Relaxed structures from a DFT study of Ta at the Σ5 (001) twist grain boundary in fcc Ir

They can include metastable forms and reference structures, such as a clean host or a free molecule. Learned potentials proposed many of the starting structures, and made any amorphous part.

A bicrystal and its third vector (Ir139Ta), relaxed in r2SCAN:
140
Lattice="6.0794 6.0794 0.0116 -6.0794 6.0794 0.0032 -1.2038 -2.3995 27.4499" pbc="T T T"
Ir 0.003 0.001 0.861
Ir 0.002 6.081 0.861
Ir -1.226 2.445 1.16
Ir 1.235 3.634 1.171
Ir -2.44 4.848 1.16
Ir 3.639 4.849 1.171
Ir -3.631 7.309 1.172
Ir 2.448 7.309 1.17
Ir -1.227 8.525 1.174
Ir 1.235 9.714 1.171
Ir 0.609 1.812 3.001
Ir -3.035 3.039 3.028
Ir 3.045 3.039 3.04
Ir -0.601 4.269 2.991
Ir -4.263 5.475 2.99
Ir 1.816 5.474 3.002
Ir -1.808 6.685 3.005
Ir 4.271 6.684 3.002
Ir 0.61 7.891 3.001
Ir -0.601 10.348 3.005
Ir 0.005 0 4.941
Ir -1.201 2.433 4.926
Ir 1.209 3.644 4.938
Ir -2.43 4.874 4.926
Ir 3.649 4.874 4.938
Ir 0.005 6.08 4.94
Ir -3.64 7.284 4.942
Ir 2.439 7.284 4.938
Ir -1.2 8.514 4.942
Ir 1.21 9.724 4.938
Ir -3.034 3.039 6.85
Ir -0.617 4.258 6.849
Ir 0.627 1.819 6.862
Ir 3.045 3.039 6.863
Ir -4.254 5.458 6.85
Ir 1.826 5.458 6.861
Ir -1.815 6.701 6.866
Ir 4.263 6.7 6.861
Ir 0.628 7.9 6.862
Ir -0.617 10.337 6.865
Ir 0.005 -0.002 8.783
Ir -1.198 2.435 8.775
Ir 1.21 3.646 8.784
Ir -2.428 4.871 8.774
Ir 3.649 4.874 8.786
Ir 0.005 6.078 8.782
Ir -3.641 7.281 8.788
Ir 2.44 7.284 8.787
Ir -1.2 8.514 8.789
Ir 1.212 9.725 8.787
Ir -1.801 0.605 10.712
Ir 0.612 1.809 10.723
Ir -3.036 3.037 10.674
Ir 3.04 3.033 10.683
Ir -0.601 4.267 10.711
Ir -4.261 5.471 10.729
Ir 1.822 5.473 10.722
Ir -1.807 6.685 10.726
Ir 0.61 7.885 10.722
Ir -0.601 10.344 10.725
Ir -1.227 2.45 12.542
Ir -4.853 3.62 12.537
Ir -2.44 4.85 12.549
Ir 1.232 3.638 12.554
Ir 3.644 4.844 12.554
Ir -3.628 7.311 12.553
Ir 2.46 7.306 12.554
Ir -1.23 8.522 12.552
Ir 0.016 0.01 12.849
Ir 0.012 6.062 12.829
Ir -3.015 3.081 14.58
Ir 3.042 3.094 14.613
Ir -0.55 1.889 14.902
Ir -5.406 4.36 14.873
Ir 0.616 4.35 14.895
Ir -1.79 5.535 14.894
Ir 4.301 5.593 14.856
Ir -4.241 6.747 14.912
Ir 1.822 6.743 14.903
Ir -0.559 7.931 14.882
Ir -2.381 1.272 16.712
Ir 1.29 2.521 16.727
Ir -1.194 3.714 16.718
Ir -3.638 4.891 16.734
Ir 2.463 4.924 16.718
Ir -2.398 7.373 16.728
Ir 1.245 8.576 16.728
Ta -1.21 9.81 16.654
Ir 0.031 0.067 16.773
Ir -0.004 6.173 16.77
Ir -1.799 -0.545 18.654
Ir -0.571 1.905 18.67
Ir -3.012 3.103 18.654
Ir 3.076 3.113 18.663
Ir -5.452 4.308 18.656
Ir 0.635 4.319 18.664
Ir -1.815 5.542 18.676
Ir 1.866 6.75 18.672
Ir -4.214 6.751 18.677
Ir -0.579 7.984 18.676
Ir 0.028 0.057 20.595
Ir -2.406 1.306 20.595
Ir -4.842 2.494 20.579
Ir 1.222 2.481 20.606
Ir -1.185 3.72 20.573
Ir -3.597 4.943 20.615
Ir 2.463 4.929 20.589
Ir 0.042 6.126 20.616
Ir -2.395 7.374 20.595
Ir -1.189 9.8 20.586
Ir -1.79 -0.531 22.504
Ir -0.578 1.881 22.518
Ir -3.021 3.107 22.503
Ir 3.058 3.112 22.508
Ir -5.43 4.319 22.519
Ir 0.649 4.323 22.517
Ir -1.795 5.549 22.523
Ir -4.226 6.755 22.528
Ir 1.856 6.754 22.525
Ir -0.581 7.962 22.514
Ir -2.412 1.284 24.442
Ir -4.833 2.489 24.445
Ir -1.187 3.714 24.405
Ir -1.189 9.792 24.419
Ir 0.041 0.068 24.458
Ir 1.247 2.493 24.455
Ir -3.616 4.94 24.458
Ir 2.463 4.942 24.456
Ir 0.037 6.147 24.456
Ir -2.416 7.364 24.46
Ir -1.783 -0.554 26.273
Ir -0.586 1.907 26.287
Ir -2.994 3.117 26.276
Ir 3.085 3.119 26.288
Ir -5.459 4.311 26.289
Ir 0.62 4.315 26.287
Ir -1.786 5.524 26.288
Ir -0.59 7.984 26.285
Ir -4.227 6.755 26.599
Ir 1.855 6.756 26.597
